Calculations on a (110)-oriented surface of cubic ScPtNiSn (F4̄3m, #216) (t_film = 9.0 Å) with DFT-PBEsol yield a work function Φ of 3.92 eV.
Calculations on a (110)-oriented surface of tetragonal Mg₄Sc₅Al (P4/mmm, #123) (t_film = 9.9 Å) with HISS yield a work function Φ of 3.92 eV.
With r2SCAN+D3(BJ), we obtain for an atomically thin sheet of Cu₂MoCl₆ a work function Φ of 6.02 eV.
With hybrid DFT (HSE06), we obtain for a film with its surfaces parallel to the (100) planes of AgAl (parent-cubic {110} orientation, with a thickness of about 9 Å) a work function Φ of 3.92 eV.
Calculations on a (101̄0)-oriented surface of hexagonal ZrTa₂ (P6₃/mmc, #194) (t_film = 9.6 Å) with DFT-PBEsol yield a work function Φ of 3.90 eV.
Calculations on a (311)-oriented surface of L12 PtNi₃ (Pm3̄m, #221) (t_film = 4.3 Å) with HISS (remark: doubtful) yield a work function Φ of 4.76 eV.
Calculations on a (112̄0)-oriented surface of rhombohedral Hf₂NbMoC₄ (R3m, #160) (t_film = 8.0 Å) with DFT-PBEsol yield a work function Φ of 3.78 eV.
Calculations on a neutral selenium-on-molybdenum antisite (Se_Mo) (site 3 of 4) in a sheet of TiMo₄S₈Se₂ (periodic cell with 30 atoms) with DFT-PBEsol (remark: doubtful) yield a work function Φ of 5.49 eV.
Calculations on a (010)-oriented surface of orthorhombic YRuSi (Pnma, #62) (t_film = 8.6 Å) with BEEF-vdW yield a work function Φ of 3.88 eV.
Calculations on the (001) surface of Ni4S (P-421c) (5.0 Å film) with MS1 yield a work function Φ of 5.00 eV.
Calculations on a (001)-oriented surface of monoclinic Ni₄Au₂Si₇ (C2/m, #12) (t_film = 7.5 Å) with DFT (LDA) yield a work function Φ of 5.02 eV.
With hybrid DFT (HSE06), we obtain for a (010)-oriented surface of monoclinic Zr₃Ru₂Si₄ (C2/m, #12) (t_film = 4.0 Å) a work function Φ of 4.42 eV.
Calculations on a (010)-oriented surface of orthorhombic manganese tetraboride (MnB₄) (Pnnm, #58) (t_film = 13.3 Å) with mBEEF (remark: doubtful) yield a work function Φ of 5.88 eV.
Calculations on a (101̄0)-oriented surface of rhombohedral Pd₅Ni (R32, #155) (t_film = 6.7 Å) with DFT-PBEsol yield a work function Φ of 4.77 eV.
With DFT-PBEsol, we obtain for the (100) surface of SrPdAl3 (I4mm) (6.5 Å film) a work function Φ of 3.54 eV.
Calculations on a (101̄1)-oriented surface of trigonal Cr₂Mn (P3̄m1, #164) (t_film = 9.9 Å) with r2SCAN+rVV10 yield a work function Φ of 4.08 eV.
With hybrid DFT (HSE06), we obtain for the (100) surface of BaPtSi3 (I4mm) (11.0 Å film) a work function Φ of 3.58 eV.
With DFT-PBEsol, we obtain for a (101̄1)-oriented surface of rhombohedral Cu₃Al₂ (R3̄m, #166) (t_film = 7.0 Å) a work function Φ of 4.34 eV.
Calculations on the (110) surface of Hf2RhAu3 (P4mm) (7.4 Å film) with TM yield a work function Φ of 4.57 eV.
With BEEF-vdW, we obtain for a (112̄0)-oriented surface of hexagonal Sc₄GaGeC₂ (P6̄m2, #187) (t_film = 4.9 Å) a work function Φ of 3.42 eV.
With hybrid DFT (HSE06), we obtain for a (112̄0)-oriented surface of trigonal SrMgAu₂Ge₂ (P3̄m1, #164) (t_film = 11.1 Å) a work function Φ of 3.91 eV.
With DFT (r2SCAN), we obtain for a (101)-oriented surface of tetragonal Zr₄AuGe (P4/mcc, #124) (t_film = 8.4 Å) a work function Φ of 3.63 eV.
Calculations on a (001)-oriented surface of monoclinic MgAg₃ZnGa (P2₁/m, #11) (t_film = 8.9 Å) with DFT (r2SCAN) (remark: doubtful) yield a work function Φ of 4.07 eV.
Calculations on the (10-10) surface of Sc3RhGa3Si2 (P-62m) (22.6 Å film) with hybrid DFT (HSE06) yield a work function Φ of 3.58 eV.
Calculations on a film with its surfaces parallel to the (010) planes of Pt₅In (slab thickness of about 12 Å) with DFT-PBEsol yield a work function Φ of 5.63 eV.
With r2SCAN+D3(BJ)-ATM, we obtain for the (110) surface of Hf3Pd5 (P4/mmm) (12.0 Å film) a work function Φ of 4.17 eV.
With DFT-PBEsol, we obtain for the (110) surface of Y5Ag (P4/mmm) (10.0 Å film) a work function Φ of 2.94 eV.
With HSEsol, we obtain for a (110)-oriented surface of cubic SnCoGe (F4̄3m, #216) (t_film = 10.4 Å) a work function Φ of 4.69 eV.
With DFT (LDA), we obtain for a (001) film of Sc4TiSb5 (about 14 Å thick ({100} on the underlying cubic axes)) a work function Φ of 4.41 eV.
With hybrid DFT (HSE06), we obtain for a (100)-oriented surface of tetragonal CaCu₂As₂ (P4/nmm, #129) (t_film = 6.2 Å) a work function Φ of 4.57 eV.
With hybrid DFT (HSE06), we obtain for a film with its surfaces parallel to the (110) planes of LaSc₂Al₃ (around 12 Å in thickness, indices relative to the ordered structure's axes) a work function Φ of 3.46 eV.
With DFT (LDA), we obtain for the (001) surface of Ti3VC3 (Cmcm) (8.6 Å film) a work function Φ of 4.40 eV.